Hf2MnIr [P4/mmm]; HSE06 hybrid DFT (remark: doubtful: it includes the strain energy of another functional's geometry); ΔH$_{f}$: -0.4 eV per atom
Zr$_{2}$VCo$_{3}$ [R$\bar{3}$m]; DFT-LDA; DOS within ~0.4 eV of E$_{F}$: 1.050 states/eV per atom